DFT results

We ran r²SCAN+U on MgCrSi<sub>4</sub>O<sub>10</sub> (space group P4/ncc) and found that its electrons per atom (filled shells, Cr 3d) is 4.4, its band centre from the valence band top (filled shells, Cr 3d) is -0.65 eV, its electrons per atom (filled shells, Si 3p) is 0.9, its band centre from the valence band top (filled shells, Si 3p) is -6.50 eV, its electrons per atom (filled shells, O 2p) is 5.2 and its band centre from the valence band top (filled shells, O 2p) is -4.50 eV.
When C<sub>10</sub>H<sub>2</sub>I<sub>2</sub>O<sub>2</sub>S<sub>2</sub> (space group P2<sub>1</sub>/c) is calculated with r²SCAN+rVV10, the electrons per atom (filled shells, C 2p) is 2.5, the band centre from the valence band top (filled shells, C 2p) is -5.21 eV, the electrons per atom (filled shells, H 1s) is 0.6, the band centre from the valence band top (filled shells, H 1s) is -6.54 eV, the electrons per atom (filled shells, O 2p) is 4.6 and the band centre from the valence band top (filled shells, O 2p) is -3.74 eV.
When IrAl<sub>3</sub> (space group Cmcm) is calculated with r2SCAN, the electrons per atom (filled shells, Ir 5d) is 8.2, the band centre from the Fermi level (filled shells, Ir 5d) is -3.91 eV, the electrons per atom (filled shells, Al 3p) is 2.1 and the band centre from the Fermi level (filled shells, Al 3p) is -4.68 eV.
We ran r2SCAN on Ta<sub>2</sub>FeCo<sub>9</sub> (space group P4/mmm) and found that its electrons per atom (filled shells, Ta 5d) is 4.1, its band centre from the Fermi level (filled shells, Ta 5d) is -3.41 eV, its electrons per atom (filled shells, Fe 3d) is 6.7, its band centre from the Fermi level (filled shells, Fe 3d) is -3.03 eV, its electrons per atom (filled shells, Co 3d) is 7.8 and its band centre from the Fermi level (filled shells, Co 3d) is -2.35 eV.
When Tl<sub>2</sub>CdSiTe<sub>4</sub> (space group I-42m) is calculated with r²SCAN+rVV10, the electrons per atom (filled shells, Tl 6s) is 1.9, the band centre from the valence band top (filled shells, Tl 6s) is -4.86 eV, the electrons per atom (filled shells, Tl 6p) is 1.2, the electrons per atom (filled shells, Cd 4d) is 10, the band centre from the valence band top (filled shells, Cd 4d) is -8.55 eV and the electrons per atom (filled shells, Si 3p) is 2.5.
We ran r2SCAN on Ag<sub>2</sub>ZnAl (space group Cm) and found that its electrons per atom (filled shells, Ag 4d) is 9.8, its band centre from the Fermi level (filled shells, Ag 4d) is -5.59 eV, its electrons per atom (filled shells, Zn 3d) is 10, its band centre from the Fermi level (filled shells, Zn 3d) is -7.90 eV, its electrons per atom (filled shells, Al 3p) is 2.8 and its band centre from the Fermi level (filled shells, Al 3p) is -3.88 eV.
We ran r2SCAN on monoclinic AmInBaO₄ (space group P2₁/c) and found that its electrons per atom (filled shells, Ba 5p) is 5.8, its band centre from the valence band top (filled shells, Ba 5p) is -12.70 eV, its electrons per atom (filled shells, In 5s) is 0.5, its band centre from the valence band top (filled shells, In 5s) is -6.80 eV, its electrons per atom (filled shells, In 5p) is 0.7 and its band centre from the valence band top (filled shells, In 5p) is -4.71 eV.
When ZnTeO<sub>4</sub> (space group Pbcn) is calculated with r2SCAN, the electrons per atom (filled shells, Zn 3d) is 9.9, the band centre from the valence band top (filled shells, Zn 3d) is -4.32 eV, the electrons per atom (filled shells, Te 5s) is 0.7, the band centre from the valence band top (filled shells, Te 5s) is -10.40 eV, the electrons per atom (filled shells, Te 5p) is 1.3 and the band centre from the valence band top (filled shells, Te 5p) is -6.34 eV.
We ran r²SCAN+U on Sr5Ca3CoFe7O24 (space group Cm) and found that its electrons per atom (filled shells, Co 3d) is 6.7, its band centre from the Fermi level (filled shells, Co 3d) is -5.37 eV, its electrons per atom (filled shells, Fe 3d) is 5.6, its band centre from the Fermi level (filled shells, Fe 3d) is -6.10 eV, its electrons per atom (filled shells, O 2p) is 5.1 and its band centre from the Fermi level (filled shells, O 2p) is -2.72 eV.
We ran r²SCAN+rVV10 on PdAuBi<sub>4</sub> (space group I4/mcm) and found that its electrons per atom (filled shells, Bi 6p) is 3.1 and its band centre from the Fermi level (filled shells, Bi 6p) is -3.14 eV.
We ran r2SCAN on Sr<sub>2</sub>NiPtAl<sub>4</sub> (space group Amm2) and found that its electrons per atom (filled shells, Ni 3d) is 9.0, its band centre from the Fermi level (filled shells, Ni 3d) is -2.00 eV, its electrons per atom (filled shells, Pt 5d) is 9.1, its band centre from the Fermi level (filled shells, Pt 5d) is -4.05 eV, its electrons per atom (filled shells, Al 3p) is 2.5 and its band centre from the Fermi level (filled shells, Al 3p) is -2.77 eV.
When La<sub>2</sub>PdSi<sub>3</sub> (space group Fmmm) is calculated with r2SCAN, the electrons per atom (filled shells, La 5d) is 2.1, the band centre from the Fermi level (filled shells, La 5d) is -2.36 eV, the electrons per atom (filled shells, La 4f) is 0.2, the band centre from the Fermi level (filled shells, La 4f) is -1.96 eV, the electrons per atom (filled shells, Pd 4d) is 9.2 and the band centre from the Fermi level (filled shells, Pd 4d) is -3.68 eV.
We ran r²SCAN+rVV10 on C<sub>18</sub>H<sub>12</sub>MnNO<sub>7</sub> (space group P-1) and found that its electrons per atom (filled shells, C 2p) is 2.6, its band centre from the valence band top (filled shells, C 2p) is -5.37 eV, its electrons per atom (filled shells, O 2p) is 4.4 and its band centre from the valence band top (filled shells, O 2p) is -5.68 eV.
We ran r²SCAN+U on Rb<sub>3</sub>Cd<sub>2</sub>NiF<sub>9</sub> (space group P-3m1) and found that its electrons per atom (filled shells, Rb 4p) is 6.0, its band centre from the valence band top (filled shells, Rb 4p) is -8.14 eV, its electrons per atom (filled shells, Cd 4d) is 9.9, its band centre from the valence band top (filled shells, Cd 4d) is -5.57 eV, its electrons per atom (filled shells, Ni 3d) is 8.1 and its band centre from the valence band top (filled shells, Ni 3d) is -1.48 eV.
We ran r²SCAN+U on MgNi<sub>2</sub>O<sub>4</sub> (space group Cm) and found that its electrons per atom (filled shells, Ni 3d) is 8.0, its band centre from the valence band top (filled shells, Ni 3d) is -3.96 eV, its electrons per atom (filled shells, O 2p) is 5.1 and its band centre from the valence band top (filled shells, O 2p) is -3.69 eV.
When TaNbNiP (space group P21/m) is calculated with r2SCAN, the electrons per atom (filled shells, P 3p) is 3.7 and the band centre from the Fermi level (filled shells, P 3p) is -5.39 eV.
When Ti<sub>6</sub>MnIn<sub>2</sub> (space group P-62m) is calculated with r2SCAN, the electrons per atom (filled shells, In 5p) is 2.7 and the band centre from the Fermi level (filled shells, In 5p) is -2.29 eV.
When Sc<sub>8</sub>CAs<sub>3</sub>Se<sub>4</sub> (space group R-3m) is calculated with r2SCAN, the electrons per atom (filled shells, Sc 3d) is 1.8, the band centre from the Fermi level (filled shells, Sc 3d) is -3.24 eV, the electrons per atom (filled shells, C 2p) is 3.6, the band centre from the Fermi level (filled shells, C 2p) is -2.63 eV, the electrons per atom (filled shells, As 4s) is 1.6 and the band centre from the Fermi level (filled shells, As 4s) is -11.58 eV.
When CrN (space group P-6m2) is calculated with r2SCAN, the electrons per atom (filled shells, Cr 3d) is 4.5, the band centre from the Fermi level (filled shells, Cr 3d) is -3.30 eV, the electrons per atom (filled shells, N 2p) is 4.1 and the band centre from the Fermi level (filled shells, N 2p) is -5.52 eV.
When Ca<sub>4</sub>Mn<sub>2</sub>Al<sub>2</sub>O<sub>11</sub> (space group Fmmm) is calculated with r²SCAN+U, the electrons per atom (filled shells, Mn 3d) is 4.8, the band centre from the valence band top (filled shells, Mn 3d) is -4.97 eV, the electrons per atom (filled shells, Al 3p) is 0.7, the band centre from the valence band top (filled shells, Al 3p) is -4.44 eV, the electrons per atom (filled shells, O 2p) is 5.2 and the band centre from the valence band top (filled shells, O 2p) is -3.27 eV.
We ran r2SCAN on Y2AuO2 (space group I4/mmm) and found that its electrons per atom (filled shells, Y 4d) is 1.4, its band centre from the Fermi level (filled shells, Y 4d) is -4.62 eV, its electrons per atom (filled shells, Au 5d) is 9.7, its band centre from the Fermi level (filled shells, Au 5d) is -4.38 eV, its electrons per atom (filled shells, O 2p) is 4.9 and its band centre from the Fermi level (filled shells, O 2p) is -4.95 eV.
We ran r2SCAN on La<sub>3</sub>Pd<sub>12</sub>Sn (space group P4/mmm) and found that its electrons per atom (filled shells, Sn 5s) is 1.4, its band centre from the Fermi level (filled shells, Sn 5s) is -7.67 eV, its electrons per atom (filled shells, Sn 5p) is 2.3 and its band centre from the Fermi level (filled shells, Sn 5p) is -4.42 eV.
We ran r2SCAN on β-Ti<sub>6</sub>Sn<sub>5</sub> and found that its electrons per atom (filled shells, Ti 3d) is 3.0, its band centre from the Fermi level (filled shells, Ti 3d) is -1.39 eV, its electrons per atom (filled shells, Sn 5s) is 1.4, its band centre from the Fermi level (filled shells, Sn 5s) is -7.80 eV, its electrons per atom (filled shells, Sn 5p) is 3.0 and its band centre from the Fermi level (filled shells, Sn 5p) is -2.98 eV.
When La<sub>10</sub>Sn<sub>3</sub>Bi<sub>3</sub> (space group P-62m) is calculated with r2SCAN, the electrons per atom (filled shells, La 5d) is 2.1, the band centre from the Fermi level (filled shells, La 5d) is -1.59 eV, the electrons per atom (filled shells, La 4f) is 0.1, the band centre from the Fermi level (filled shells, La 4f) is -1.32 eV, the electrons per atom (filled shells, Sn 5s) is 1.4 and the band centre from the Fermi level (filled shells, Sn 5s) is -7.00 eV.
We ran r2SCAN on MgSbAsO<sub>6</sub> (space group P-31c) and found that its electrons per atom (filled shells, As 4p) is 1.1, its band centre from the valence band top (filled shells, As 4p) is -5.24 eV, its electrons per atom (filled shells, O 2p) is 5.0 and its band centre from the valence band top (filled shells, O 2p) is -2.49 eV.
We ran r2SCAN on CrNi<sub>12</sub>In<sub>3</sub> (space group P4/mmm) and found that its electrons per atom (filled shells, In 5p) is 2.5 and its band centre from the Fermi level (filled shells, In 5p) is -4.09 eV.
When Cs<sub>2</sub>Np<sub>2</sub>VSe<sub>6</sub> (space group C2/m) is calculated with r²SCAN+rVV10, the electrons per atom (filled shells, Cs 5p) is 6.0, the band centre from the valence band top (filled shells, Cs 5p) is -9.11 eV, the electrons per atom (filled shells, Np 6d) is 2.2, the electrons per atom (filled shells, Np 5f) is 4.0, the band centre from the valence band top (filled shells, Np 5f) is -1.17 eV and the electrons per atom (filled shells, V 3d) is 3.7.
We ran r2SCAN on MnPd<sub>5</sub>Sn (space group P4/mmm) and found that its electrons per atom (filled shells, Sn 5p) is 2.5 and its band centre from the Fermi level (filled shells, Sn 5p) is -3.35 eV.
We ran r2SCAN on YAgGe2 (space group P21/m) and found that its electrons per atom (filled shells, Y 4d) is 2.1, its band centre from the Fermi level (filled shells, Y 4d) is -2.88 eV, its electrons per atom (filled shells, Ag 4d) is 9.8, its band centre from the Fermi level (filled shells, Ag 4d) is -5.61 eV, its electrons per atom (filled shells, Ge 4s) is 1.4 and its band centre from the Fermi level (filled shells, Ge 4s) is -9.37 eV.
We ran r2SCAN on MgZr<sub>2</sub>Sn (space group P4/mmm) and found that its electrons per atom (filled shells, Zr 4d) is 3.3, its band centre from the Fermi level (filled shells, Zr 4d) is -1.53 eV, its electrons per atom (filled shells, Sn 5s) is 1.4, its band centre from the Fermi level (filled shells, Sn 5s) is -8.15 eV, its electrons per atom (filled shells, Sn 5p) is 3.4 and its band centre from the Fermi level (filled shells, Sn 5p) is -2.95 eV.
When Ni9PtGe2 (space group P4/mmm) is calculated with r2SCAN, the electrons per atom (filled shells, Ge 4p) is 3.1 and the band centre from the Fermi level (filled shells, Ge 4p) is -4.96 eV.
When FrAsBrF<sub>3</sub> (space group C2/m) is calculated with r2SCAN, the electrons per atom (filled shells, F 2p) is 5.6 and the band centre from the valence band top (filled shells, F 2p) is -4.87 eV.